crystal & space group & method & largest local magnetic moment (spin contribution) [μ_B] \\
\hline
AgCuAsO$_{4}$ & I$\bar{4}$ & r²SCAN & 0.660 \\
NaSrRu$_{2}$O$_{6}$ & Pmc2$_{1}$ & HSE12 & 1.513 \\
MgVO3 & Cmcm & LDA+U & 1.025 \\
CaVAs2O8 & C2/m & HSE & 0.853 \\